Computed values

| Crystal | Case | Functional | Remark | Result |
|---|---|---|---|---|
| an isolated pair of neutral He and Mg atoms | lowest electronic state found, head-on collision, by centre-of-mass energy | scalar-relativistic CCSD(T) | not checked against measurements | apsis of the collision at 1000 eV 0.1528 angstrom; apsis of the collision at 3000 eV 0.0742 angstrom |
| an isolated pair of neutral N and Al atoms | lowest electronic state found, head-on collision, by centre-of-mass energy | scalar-relativistic LDA | not checked against measurements | apsis of the collision at 1 eV 1.301 angstrom; apsis of the collision at 3 eV 1.244 angstrom; apsis of the collision at 10 eV 1.120 angstrom; apsis of the collision at 30 eV 0.934 angstrom; apsis of the collision at 100 eV 0.669 angstrom; apsis of the collision at 300 eV 0.4707 angstrom |
| free pair of neutral magnesium and zirconium atoms | head-on impact, CM-frame energies, lowest electronic state obtained | scalar-relativistic ωB97M-V | not checked against measurements | apsis of the collision at 1000 eV 0.4979 angstrom; apsis of the collision at 3000 eV 0.3253 angstrom |
| free pair of neutral helium and hafnium atoms | head-on impact, CM-frame energies, lowest electronic state obtained | scalar-relativistic ωB97M-V | not checked against measurements | apsis of the collision at 300 eV 0.4675 angstrom; apsis of the collision at 1000 eV 0.2951 angstrom; apsis of the collision at 3000 eV 0.1817 angstrom |
| an isolated pair of neutral Ar and I atoms | lowest electronic state found, head-on collision, by centre-of-mass energy | scalar-relativistic r2SCAN | not checked against measurements | apsis of the collision at 1000 eV 0.600 angstrom; apsis of the collision at 3000 eV 0.4048 angstrom |
| an isolated pair of neutral Fe and Sb atoms | lowest electronic state found, head-on collision, by centre-of-mass energy | scalar-relativistic ωB97M-V | not checked against measurements | apsis of the collision at 1000 eV 0.616 angstrom; apsis of the collision at 3000 eV 0.442 angstrom |
| free pair of neutral boron and titanium atoms | head-on impact, CM-frame energies, lowest electronic state obtained | scalar-relativistic LDA | not checked against measurements | apsis of the collision at 1000 eV 0.3058 angstrom; apsis of the collision at 3000 eV 0.1822 angstrom |
| an isolated pair of neutral Be and Cr atoms | lowest electronic state found, head-on collision, by centre-of-mass energy | scalar-relativistic LDA | not checked against measurements | apsis of the collision at 1000 eV 0.286 angstrom; apsis of the collision at 3000 eV 0.1683 angstrom |
| free pair of neutral silver and rhenium atoms | head-on impact, CM-frame energies, lowest electronic state obtained | scalar-relativistic CCSD(T) | not checked against measurements; lacks spin-orbit coupling, which matters here | apsis of the collision at 1 eV 2.147 angstrom; apsis of the collision at 3 eV 1.995 angstrom; apsis of the collision at 10 eV 1.758 angstrom; apsis of the collision at 30 eV 1.492 angstrom; apsis of the collision at 100 eV 1.207 angstrom |
| free pair of neutral potassium and niobium atoms | head-on impact, CM-frame energies, lowest electronic state obtained | scalar-relativistic Hartree-Fock | not checked against measurements | apsis of the collision at 3000 eV 0.3844 angstrom |
| free pair of neutral neon and arsenic atoms | head-on impact, CM-frame energies, lowest electronic state obtained | scalar-relativistic Hartree-Fock | not checked against measurements | apsis of the collision at 1000 eV 0.4355 angstrom; apsis of the collision at 3000 eV 0.2856 angstrom |
| free pair of neutral chromium and zinc atoms | head-on impact, CM-frame energies, lowest electronic state obtained | scalar-relativistic PBE0 | not checked against measurements | apsis of the collision at 1 eV 2.044 angstrom; apsis of the collision at 3 eV 1.828 angstrom; apsis of the collision at 10 eV 1.537 angstrom; apsis of the collision at 30 eV 1.260 angstrom; apsis of the collision at 100 eV 0.973 angstrom; apsis of the collision at 300 eV 0.735 angstrom |
| free pair of neutral zirconium and thallium atoms | head-on impact, CM-frame energies, lowest electronic state obtained | scalar-relativistic LDA | not checked against measurements | apsis of the collision at 300 eV 0.981 angstrom; apsis of the collision at 1000 eV 0.735 angstrom; apsis of the collision at 3000 eV 0.535 angstrom |
| an isolated pair of neutral N and Si atoms | lowest electronic state found, head-on collision, by centre-of-mass energy | scalar-relativistic LDA | not checked against measurements | apsis of the collision at 1 eV 1.190 angstrom; apsis of the collision at 3 eV 1.156 angstrom; apsis of the collision at 10 eV 1.070 angstrom; apsis of the collision at 30 eV 0.929 angstrom; apsis of the collision at 100 eV 0.693 angstrom; apsis of the collision at 300 eV 0.4803 angstrom |
| an isolated pair of neutral Cs and Ta atoms | lowest electronic state found, head-on collision, by centre-of-mass energy | scalar-relativistic LDA | not checked against measurements | apsis of the collision at 300 eV 1.008 angstrom; apsis of the collision at 1000 eV 0.752 angstrom; apsis of the collision at 3000 eV 0.554 angstrom |
| free pair of neutral selenium and molybdenum atoms | head-on impact, CM-frame energies, lowest electronic state obtained | scalar-relativistic LDA | not checked against measurements | apsis of the collision at 1 eV 1.729 angstrom; apsis of the collision at 3 eV 1.676 angstrom; apsis of the collision at 10 eV 1.551 angstrom; apsis of the collision at 30 eV 1.370 angstrom; apsis of the collision at 100 eV 1.114 angstrom; apsis of the collision at 300 eV 0.867 angstrom |
| an isolated pair of neutral Ca and Nb atoms | lowest electronic state found, head-on collision, by centre-of-mass energy | scalar-relativistic LDA | not checked against measurements | apsis of the collision at 1000 eV 0.566 angstrom; apsis of the collision at 3000 eV 0.3878 angstrom |
| free pair of neutral molybdenum and rhenium atoms | head-on impact, CM-frame energies, lowest electronic state obtained | scalar-relativistic Hartree-Fock | not checked against measurements | apsis of the collision at 300 eV 0.945 angstrom; apsis of the collision at 1000 eV 0.715 angstrom; apsis of the collision at 3000 eV 0.526 angstrom |
| free pair of neutral iron and osmium atoms | head-on impact, CM-frame energies, lowest electronic state obtained | scalar-relativistic PBE0 | not checked against measurements; lacks spin-orbit coupling, which matters here | apsis of the collision at 1 eV 1.739 angstrom; apsis of the collision at 3 eV 1.633 angstrom; apsis of the collision at 10 eV 1.452 angstrom; apsis of the collision at 30 eV 1.269 angstrom; apsis of the collision at 100 eV 1.052 angstrom |
| free pair of neutral bromine and hafnium atoms | head-on impact, CM-frame energies, lowest electronic state obtained | scalar-relativistic CCSD(T) | not checked against measurements | apsis of the collision at 300 eV 0.914 angstrom; apsis of the collision at 1000 eV 0.675 angstrom |
| free pair of neutral aluminum and niobium atoms | head-on impact, CM-frame energies, lowest electronic state obtained | scalar-relativistic ωB97M-V | not checked against measurements | apsis of the collision at 1000 eV 0.510 angstrom; apsis of the collision at 3000 eV 0.3367 angstrom |
| free pair of neutral chlorine and antimony atoms | head-on impact, CM-frame energies, lowest electronic state obtained | scalar-relativistic ωB97M-V | not checked against measurements | apsis of the collision at 1 eV 1.827 angstrom; apsis of the collision at 3 eV 1.754 angstrom; apsis of the collision at 10 eV 1.601 angstrom; apsis of the collision at 30 eV 1.389 angstrom; apsis of the collision at 100 eV 1.097 angstrom; apsis of the collision at 300 eV 0.828 angstrom |
| an isolated pair of neutral Li and Ge atoms | lowest electronic state found, head-on collision, by centre-of-mass energy | scalar-relativistic PBE0 | not checked against measurements | apsis of the collision at 1 eV 1.648 angstrom; apsis of the collision at 3 eV 1.502 angstrom; apsis of the collision at 10 eV 1.200 angstrom; apsis of the collision at 30 eV 0.910 angstrom; apsis of the collision at 100 eV 0.654 angstrom; apsis of the collision at 300 eV 0.450 angstrom |
| an isolated pair of neutral Tc and La atoms | lowest electronic state found, head-on collision, by centre-of-mass energy | scalar-relativistic LDA | not checked against measurements | apsis of the collision at 1000 eV 0.711 angstrom; apsis of the collision at 3000 eV 0.515 angstrom |
| free pair of neutral vanadium and krypton atoms | head-on impact, CM-frame energies, lowest electronic state obtained | scalar-relativistic r2SCAN | not checked against measurements; r2SCAN's free V atom has a configuration that isn't the lowest in CCSD(T) | apsis of the collision at 1 eV 2.185 angstrom; apsis of the collision at 3 eV 1.938 angstrom; apsis of the collision at 10 eV 1.645 angstrom; apsis of the collision at 30 eV 1.363 angstrom; apsis of the collision at 100 eV 1.056 angstrom; apsis of the collision at 300 eV 0.807 angstrom |
| free pair of neutral vanadium and rhodium atoms | head-on impact, CM-frame energies, lowest electronic state obtained | scalar-relativistic MP2 | not checked against measurements; less sure, as one determinant describes the pair poorly; far from CCSD(T), as second order isn't enough | apsis of the collision at 1 eV 1.464 angstrom; apsis of the collision at 3 eV 1.430 angstrom; apsis of the collision at 10 eV 1.343 angstrom |
| an isolated pair of neutral Ba and Lu atoms | lowest electronic state found, head-on collision, by centre-of-mass energy | scalar-relativistic ωB97M-V | not checked against measurements | apsis of the collision at 1000 eV 0.746 angstrom; apsis of the collision at 3000 eV 0.551 angstrom |
| free pair of neutral tellurium and iodine atoms | head-on impact, CM-frame energies, lowest electronic state obtained | scalar-relativistic PBE0 | not checked against measurements | apsis of the collision at 1000 eV 0.747 angstrom; apsis of the collision at 3000 eV 0.536 angstrom |
| an isolated pair of neutral Be and Rb atoms | lowest electronic state found, head-on collision, by centre-of-mass energy | scalar-relativistic CCSD(T) | not checked against measurements | apsis of the collision at 1000 eV 0.3398 angstrom; apsis of the collision at 3000 eV 0.1984 angstrom |
| free pair of neutral chromium and gold atoms | head-on impact, CM-frame energies, lowest electronic state obtained | scalar-relativistic r2SCAN | not checked against measurements | apsis of the collision at 1000 eV 0.647 angstrom; apsis of the collision at 3000 eV 0.4657 angstrom |
| free pair of neutral beryllium and cobalt atoms | head-on impact, CM-frame energies, lowest electronic state obtained | scalar-relativistic LDA | not checked against measurements | apsis of the collision at 1000 eV 0.2892 angstrom; apsis of the collision at 3000 eV 0.1748 angstrom |
| free pair of neutral cesium and mercury atoms | head-on impact, CM-frame energies, lowest electronic state obtained | scalar-relativistic r2SCAN | not checked against measurements | apsis of the collision at 1000 eV 0.785 angstrom; apsis of the collision at 3000 eV 0.577 angstrom |